DFT results

At the ωB97X-D3(BJ) level, an intermediate of the gas-phase ligand exchange Ru(MeCp)2 + AlH3 → RuH(MeCp) + AlH2(MeCp) (singlet, with both the reactant and the product bonds) shows a distance between the Ru and C atoms whose bond is broken in the reaction of 2.31 Å, a Mayer bond order of the Ru–C bond broken in the reaction of 0.89, a distance between the Al and H atoms whose bond is broken in the reaction of 1.80 Å, a Mayer bond order of the Al–H bond broken in the reaction of 0.46, a distance between the Ru and H atoms that become bonded in the reaction of 1.68 Å and a Mayer bond order (MBO) of the Ru–H bond created during the reaction of 0.48. At the ωB97X-D3(BJ) level, the gas-phase ligand exchange Ru(EtCp)2 + Al(CH3)3 → Ru(EtCp)(CH3) + Al(EtCp)(CH3)2 shows a Ru–C bond distance (reacting bond, first reactant) of 2.16 Å, a Mayer's bond order for the reacting ruthenium-carbon bond in the first-listed reactant of 2.42, a q(Ru) (Hirshfeld, reactant 1) of 0.30 e, a length of the aluminum–carbon bond that reacts in the second reactant of 1.96 Å, a Mayer bond index for the Al-C bond that reacts in the second reactant of 1.05 and a Hirshfeld charge at the Al center of the second reactant of 0.59 e. According to ωB97X-D3(BJ), the transition state of the gas-phase reaction Ru(C2H5)Cp(CO)2 + B(OH)(OSiH3)2 → Ru(OB(OSiH3)2)Cp(CO)2 + C2H6 (singlet path, step 2 of 2; second reactant: a molecular model of boron's hydroxyl; surface modeled: silica) has a distance between the Ru and C atoms whose bond is broken in the reaction of 2.85 Å, a Mayer bond order of the Ru–C bond broken in the reaction of 0.22, a distance between the H and O atoms whose bond is broken in the reaction of 2.18 Å, a Mayer bond order of the H–O bond broken in the reaction of 0.00, a distance between the Ru and O atoms that become bonded in the reaction of 2.76 Å and a Mayer bond order (MBO) of the Ru–O bond created during the reaction of 0.12. At the ωB97X-D3(BJ) level, the product complex of the gas-phase protolysis Ru(EtCp)(dmpd) + CH3OH → Ru(CH3O)(dmpd) + EtCpH (singlet; EtCpH: 1-ethylcyclopentadiene, dmpd: 2,4-dimethylpentadienyl) shows a distance between the Ru and C atoms whose bond is broken in the reaction of 2.17 Å, a Mayer bond order of the Ru–C bond broken in the reaction of 2.12, a distance between the H and O atoms whose bond is broken in the reaction of 2.03 Å, a Mayer bond order of the H–O bond broken in the reaction of 0.00, a distance between the Ru and O atoms that become bonded in the reaction of 2.07 Å and a Mayer bond order (MBO) of the Ru–O bond created during the reaction of 0.62. According to ωB97X-D3(BJ), gaseous RuMeCl2⁺ (triplet, cation of: dichloro(methyl)ruthenium) (remark: a ground state's spin is unsure) has an internuclear separation R(Ru–C) of 1.989 Å, a distance from the ruthenium centre to a ligand chlorine atom of 2.106 Å, a θ_min(C–Ru–Cl) of 103 degrees, a maximum bond angle θ(C-Ru-Cl) of 104 degrees and an angle subtended at Ru by two Cl atoms of 111 degrees. At the ωB97X-D3(BJ) level, the transition state of the gas-phase silylation Ru(MeCp)2 + SiH4 → Ru(MeCp)(SiH3) + MeCpH (singlet path, step 2 of 2; MeCpH: 1-methylcyclopentadiene) shows a distance between the Ru and C atoms whose bond is broken in the reaction of 2.05 Å, a Mayer bond order of the Ru–C bond broken in the reaction of 1.68, a distance between the H and Si atoms whose bond is broken in the reaction of 2.37 Å, a Mayer bond order of the H–Si bond broken in the reaction of 0.13, a distance between the Ru and Si atoms that become bonded in the reaction of 2.36 Å and a Mayer bond order (MBO) of the Ru–Si bond created during the reaction of 0.84. According to ωB97X-D3(BJ), the reactant complex of the gas-phase protolysis Ru(C2H5)Cp(CO)2 + HCOOH → Ru(C2H5)(HCOO)(CO)2 + CpH (spin-zero state) has a distance between the Ru and C atoms whose bond is broken in the reaction of 2.24 Å, a Mayer bond order of the Ru–C bond broken in the reaction of 1.92, a distance between the H and O atoms whose bond is broken in the reaction of 0.98 Å, a Mayer bond order of the H–O bond broken in the reaction of 0.90, a distance between the Ru and O atoms that become bonded in the reaction of 3.59 Å and a Mayer bond order (MBO) of the Ru–O bond created during the reaction of 0.00. According to ωB97X-D3(BJ), the gas-phase reaction Ru(C2H5)Cp(CO)2 + cyclo[CH2SiH2CH2SiH2] → Ru(CH2SiH2CH2SiH2CH2CH3)Cp(CO)2 (second reactant: a molecular model of a carbosilane ring of two Si; surface modeled: a low-k organosilicate) has a Ru–C bond distance (reacting bond, first reactant) of 2.13 Å, a Mayer's bond order for the reacting ruthenium-carbon bond in the first-listed reactant of 0.91, a q(Ru) (Hirshfeld, reactant 1) of 0.33 e, a length of the silicon–carbon bond that reacts in the second reactant of 1.89 Å, a Mayer bond index for the Si-C bond that reacts in the second reactant of 1.03 and a reaction-site Si charge in the second reactant from Hirshfeld population analysis of 0.34 e. According to ωB97X-D3(BJ), the transition state of the gas-phase reaction Ru(C2H5)Cp(CO)2 + cyclo[NHSiH2NHSiH2] → Ru(NHSiH2NHSiH2CH2CH3)Cp(CO)2 (singlet path; second reactant: a molecular model of a silazane ring of two Si; surface modeled: silicon nitride) has a r(Ru–C) for the bond being broken of 2.41 Å, a Ru-C Mayer bond order (breaking bond) of 0.33, a r(Si–N) for the bond being broken of 2.00 Å, a Si-N Mayer bond order (breaking bond) of 0.54, a length of the forming Ru–N bond of 2.10 Å and a Mayer bond order of the incipient Ru···N bond of 0.44. At the ωB97X-D3(BJ) level, gaseous Ru(C2H4)⁻ (doublet, anion of: (ethylene)ruthenium) shows a distance from the ruthenium centre to a ligand carbon atom of 2.045 Å. At the ωB97X-D3(BJ) level, the reactant complex of the gas-phase protolysis Ru(dmpd)2 + HCOOH → Ru(HCOO)(dmpd) + Hdmpd (singlet; Hdmpd: 2,4-dimethyl-1,3-pentadiene, dmpd: 2,4-dimethylpentadienyl) shows a distance between the Ru and C atoms whose bond is broken in the reaction of 2.17 Å, a Mayer bond order of the Ru–C bond broken in the reaction of 2.79, a distance between the H and O atoms whose bond is broken in the reaction of 0.99 Å, a Mayer bond order of the H–O bond broken in the reaction of 0.84, a distance between the Ru and O atoms that become bonded in the reaction of 3.69 Å and a Mayer bond order (MBO) of the Ru–O bond created during the reaction of 0.00. At the PBE0-D3(BJ) level, gaseous Ru(CO)4(PH3) shows a d(Ru-C), centre to ligand of 1.926 Å, a d(Ru-P), centre to ligand of 2.334 Å, an intrinsic atomic orbital (IAO) charge of the central Ru atom of 0.36 e and a Bader charge of the central Ru atom of 0.56 e. According to ωB97X-D3(BJ), the reactant complex of the gas-phase reaction Ru(C2H5)Cp(CO)2 + Si(OH)(CH3)(OSiH3)2 → Ru(OSi(CH3)(OSiH3)2)Cp(CO)2 + C2H6 (singlet; second reactant: a molecular model of a silanol beside a methyl; surface modeled: a low-k organosilicate) has a distance between the Ru and C atoms whose bond is broken in the reaction of 2.14 Å, a Mayer bond order of the Ru–C bond broken in the reaction of 0.90, a distance between the H and O atoms whose bond is broken in the reaction of 0.97 Å, a Mayer bond order of the H–O bond broken in the reaction of 0.87, a distance between the Ru and O atoms that become bonded in the reaction of 3.87 Å and a Mayer bond order (MBO) of the Ru–O bond created during the reaction of 0.00. At the ωB97X-D3(BJ) level, the reactant complex of the gas-phase insertion Ru(CH3)Cp(CO)2 + SiH2 → Ru(SiH2CH3)Cp(CO)2 (spin-zero state) shows a distance between the Ru and C atoms whose bond is broken in the reaction of 2.14 Å, a Mayer bond order of the Ru–C bond broken in the reaction of 0.94, a distance between the Ru and Si atoms that become bonded in the reaction of 2.77 Å, a Mayer bond order (MBO) of the Ru–Si bond created during the reaction of 0.42, a distance between the Si and C atoms that become bonded in the reaction of 4.58 Å and a Mayer bond order (MBO) of the Si–C bond created during the reaction of 0.00. According to ωB97X-D3(BJ), gaseous Ru(CO)3(tBu-dad) (name: tricarbonyl(1,4-di-tert-butyl-1,4-diazabutadiene)ruthenium) has a distance from the ruthenium centre to a ligand carbon atom of 1.895 Å, a distance from the ruthenium centre to a ligand nitrogen atom of 2.075 Å, a smallest C–Ru–C bond angle of 84 degrees, a max. bond angle C-Ru-C of 97 degrees, a θ_min(C–Ru–N) of 95 degrees and a maximum bond angle θ(C-Ru-N) of 161 degrees. According to ωB97X-D3(BJ), the gas-phase ligand exchange Ru(EtCp)(dmpd) + Al(CH3)3 → Ru(EtCp)(CH3) + Al(dmpd)(CH3)2 (dmpd: 2,4-dimethylpentadienyl) has a Ru–C bond distance (reacting bond, first reactant) of 2.13 Å, a Mayer's bond order for the reacting ruthenium-carbon bond in the first-listed reactant of 2.96, a q(Ru) (Hirshfeld, reactant 1) of 0.34 e, a length of the aluminum–carbon bond that reacts in the second reactant of 1.96 Å, a Mayer bond index for the Al-C bond that reacts in the second reactant of 1.05 and a Hirshfeld charge at the Al center of the second reactant of 0.59 e. At the ωB97X-D3(BJ) level, the gas-phase protolysis Ru(dmpd)2 + HCOOH → Ru(HCOO)(dmpd) + Hdmpd (Hdmpd: 2,4-dimethyl-1,3-pentadiene, dmpd: 2,4-dimethylpentadienyl) shows a Ru–C bond distance (reacting bond, first reactant) of 2.15 Å, a Mayer's bond order for the reacting ruthenium-carbon bond in the first-listed reactant of 2.79, a q(Ru) (Hirshfeld, reactant 1) of 0.38 e, a length of the hydrogen–oxygen bond that reacts in the second reactant of 0.97 Å and a Mayer bond index for the H-O bond that reacts in the second reactant of 0.95. According to ωB97X-D3(BJ), the product complex of the gas-phase reaction Ru(C2H5)Cp(CO)2 + SiH(OSiH3)3 → RuHCp(CO)2 + Si(OSiH3)3(CH2CH3) (singlet; second reactant: a molecular model of a hydride; surface modeled: silica) has a distance between the Ru and C atoms whose bond is broken in the reaction of 4.20 Å, a Mayer bond order of the Ru–C bond broken in the reaction of 0.00, a distance between the Si and H atoms whose bond is broken in the reaction of 3.00 Å, a Mayer bond order of the Si–H bond broken in the reaction of 0.00, a distance between the Ru and H atoms that become bonded in the reaction of 1.58 Å and a Mayer bond order (MBO) of the Ru–H bond created during the reaction of 0.81. At the ωB97X-D3(BJ) level, the product complex of the gas-phase reaction Ru(cyclo[CHCHCHCHN])(EtCp) + SiH(NH2)3 → RuH(cyclo[CHCHCHCHN]) + Si(NH2)3(cyclo[C(CH2CH3)CHCHCHCH]) (singlet; second reactant: a molecular model of a hydride on nitride; surface modeled: silicon nitride) shows a distance between the Ru and C atoms whose bond is broken in the reaction of 2.11 Å, a Mayer bond order of the Ru–C bond broken in the reaction of 2.48, a distance between the Si and H atoms whose bond is broken in the reaction of 2.49 Å, a Mayer bond order of the Si–H bond broken in the reaction of 0.00, a distance between the Ru and H atoms that become bonded in the reaction of 1.56 Å and a Mayer bond order (MBO) of the Ru–H bond created during the reaction of 0.79. At the ωB97X-D3(BJ) level, the gas-phase silylation Ru(dmpd)2 + SiH4 → Ru(SiH3)(dmpd) + Hdmpd (Hdmpd: 2,4-dimethyl-1,3-pentadiene, dmpd: 2,4-dimethylpentadienyl) shows a Ru–C bond distance (reacting bond, first reactant) of 2.15 Å, a Mayer's bond order for the reacting ruthenium-carbon bond in the first-listed reactant of 2.79, a q(Ru) (Hirshfeld, reactant 1) of 0.38 e, a length of the hydrogen–silicon bond that reacts in the second reactant of 1.48 Å and a Mayer bond index for the H-Si bond that reacts in the second reactant of 0.96. According to ωB97X-D3(BJ), the gas-phase protolysis Ru(EtCp)2 + HI → Ru(EtCp)I + EtCpH (EtCpH: 1-ethylcyclopentadiene) has a Ru–C bond distance (reacting bond, first reactant) of 2.16 Å, a Mayer's bond order for the reacting ruthenium-carbon bond in the first-listed reactant of 2.42, a q(Ru) (Hirshfeld, reactant 1) of 0.30 e, a length of the hydrogen–iodine bond that reacts in the second reactant of 1.61 Å and a Mayer bond index for the H-I bond that reacts in the second reactant of 0.99. According to ωB97X-D3(BJ), the transition state of the gas-phase protolysis Ru(EtCp)(dmpd) + HCl → Ru(EtCp)Cl + Hdmpd (singlet path, step 1 of 2; Hdmpd: 2,4-dimethyl-1,3-pentadiene, dmpd: 2,4-dimethylpentadienyl) has a distance between the Ru and C atoms whose bond is broken in the reaction of 2.12 Å, a Mayer bond order of the Ru–C bond broken in the reaction of 2.73, a distance between the H and Cl atoms whose bond is broken in the reaction of 1.83 Å, a Mayer bond order of the H–Cl bond broken in the reaction of 0.38, a distance between the Ru and Cl atoms that become bonded in the reaction of 3.51 Å and a Mayer bond order (MBO) of the Ru–Cl bond created during the reaction of 0.10. At the ωB97X-D3(BJ) level, an intermediate of the gas-phase reaction RuCp2 + Si(NH2)4 → Ru(NH2)Cp + Si(NH2)3(cyclo[CHCHCHCHCH]) (singlet, with both the old and the new bonds; second reactant: a molecular model of an amino group; surface modeled: silicon nitride) shows a distance between the Ru and C atoms whose bond is broken in the reaction of 2.20 Å, a Mayer bond order of the Ru–C bond broken in the reaction of 1.15, a distance between the Si and N atoms whose bond is broken in the reaction of 1.95 Å, a Mayer bond order of the Si–N bond broken in the reaction of 0.78, a distance between the Ru and N atoms that become bonded in the reaction of 2.09 Å and a Mayer bond order (MBO) of the Ru–N bond created during the reaction of 0.57. At the ωB97X-D3(BJ) level, the gas-phase reaction Ru(EtCp)(dmpd) + Si(NH2)4 → Ru(NHSi(NH2)3)(dmpd) + EtCpH (second reactant: a molecular model of an amino group; surface modeled: silicon nitride; EtCpH: 1-ethylcyclopentadiene, dmpd: 2,4-dimethylpentadienyl) shows a Ru–C bond distance (reacting bond, first reactant) of 2.18 Å, a Mayer's bond order for the reacting ruthenium-carbon bond in the first-listed reactant of 2.23, a q(Ru) (Hirshfeld, reactant 1) of 0.34 e, a length of the hydrogen–nitrogen bond that reacts in the second reactant of 1.01 Å and a Mayer bond index for the H-N bond that reacts in the second reactant of 0.95. According to ωB97X-D3(BJ), the transition state of the gas-phase ligand exchange Ru(C2H5)Cp(CO)2 + SiH3N(CH3)2 → Ru(N(CH3)2)Cp(CO)2 + SiH3CH2CH3 (via the spin-singlet route) has a r(Ru–C) for the bond being broken of 2.37 Å, a Ru-C Mayer bond order (breaking bond) of 0.38, a r(Si–N) for the bond being broken of 1.88 Å, a Si-N Mayer bond order (breaking bond) of 0.67, a length of the forming Ru–N bond of 2.08 Å and a Mayer bond order of the incipient Ru···N bond of 0.51. At the PBE0-D3(BJ) level, gaseous Ru(CO)4(PMe3) shows a d(Ru-C), centre to ligand of 1.921 Å, a d(Ru-P), centre to ligand of 2.353 Å, an intrinsic atomic orbital (IAO) charge of the central Ru atom of 0.43 e and a Bader charge of the central Ru atom of 0.59 e. According to ωB97X-D3(BJ), the gas-phase reaction Ru(EtCp)2 + C6H5OH → Ru(OC6H5)(EtCp) + EtCpH (second reactant: a molecular model of a phenolic hydroxyl; surface modeled: an oxidised carbon mask, or a resist; EtCpH: 1-ethylcyclopentadiene) has a Ru–C bond distance (reacting bond, first reactant) of 2.16 Å, a Mayer's bond order for the reacting ruthenium-carbon bond in the first-listed reactant of 2.42, a q(Ru) (Hirshfeld, reactant 1) of 0.30 e, a length of the hydrogen–oxygen bond that reacts in the second reactant of 0.96 Å and a Mayer bond index for the H-O bond that reacts in the second reactant of 0.96. At the ωB97X-D3(BJ) level, an intermediate of the gas-phase protolysis Ru(EtCp)(dmpd) + HI → Ru(EtCp)I + Hdmpd (singlet, whose only reacting bonds are the old Ru-C and the new H-C; Hdmpd: 2,4-dimethyl-1,3-pentadiene, dmpd: 2,4-dimethylpentadienyl) shows a distance between the Ru and C atoms whose bond is broken in the reaction of 2.13 Å, a Mayer bond order of the Ru–C bond broken in the reaction of 2.56, a distance between the H and I atoms whose bond is broken in the reaction of 2.60 Å, a Mayer bond order of the H–I bond broken in the reaction of 0.20, a distance between the Ru and I atoms that become bonded in the reaction of 4.04 Å and a Mayer bond order (MBO) of the Ru–I bond created during the reaction of 0.08. According to ωB97X-D3(BJ), the gas-phase reaction Ru(C2H5)Cp(CO)2 + cyclo[OSiH2OSiH2OSiH2OSiH2] → Ru(OSiH2OSiH2OSiH2OSiH2CH2CH3)Cp(CO)2 (second reactant: a molecular model of a siloxane ring of four Si; surface modeled: silica) has a Ru–C bond distance (reacting bond, first reactant) of 2.13 Å, a Mayer's bond order for the reacting ruthenium-carbon bond in the first-listed reactant of 0.91, a q(Ru) (Hirshfeld, reactant 1) of 0.33 e, a length of the silicon–oxygen bond that reacts in the second reactant of 1.63 Å, a Mayer bond index for the Si-O bond that reacts in the second reactant of 1.12 and a reaction-site Si charge in the second reactant from Hirshfeld population analysis of 0.5 e. At the ωB97X-D3(BJ) level, gaseous Ru(allyl)I (name: (allyl)iodoruthenium) shows a distance from the ruthenium centre to a ligand carbon atom of 2.103 Å, an internuclear separation R(Ru–I) of 2.576 Å and a I-Ru-allyl angle of 169 degrees. According to ωB97X-D3(BJ), the transition state of the gas-phase reaction Ru(EtCp)2 + C6H5OH → Ru(OC6H5)(EtCp) + EtCpH (singlet path; second reactant: a molecular model of a phenolic hydroxyl; surface modeled: an oxidised carbon mask, or a resist; EtCpH: 1-ethylcyclopentadiene) has a r(Ru–C) for the bond being broken of 2.32 Å, a Ru-C Mayer bond order (breaking bond) of 1.09, a r(H–O) for the bond being broken of 1.28 Å, a H-O Mayer bond order (breaking bond) of 0.34, a length of the forming Ru–O bond of 2.12 Å and a Mayer bond order of the incipient Ru···O bond of 0.35. According to ωB97X-D3(BJ), an intermediate of the gas-phase reaction Ru(C2H5)Cp(CO)2 + Si(NH2)4 → Ru(NH2)Cp(CO)2 + Si(NH2)3(CH2CH3) (singlet, with both the old and the new bonds, off the path; second reactant: a molecular model of an amino group; surface modeled: silicon nitride) has a distance between the Ru and C atoms whose bond is broken in the reaction of 2.49 Å, a Mayer bond order of the Ru–C bond broken in the reaction of 0.24, a distance between the Si and N atoms whose bond is broken in the reaction of 1.84 Å, a Mayer bond order of the Si–N bond broken in the reaction of 0.88, a distance between the Ru and N atoms that become bonded in the reaction of 2.15 Å and a Mayer bond order (MBO) of the Ru–N bond created during the reaction of 0.46.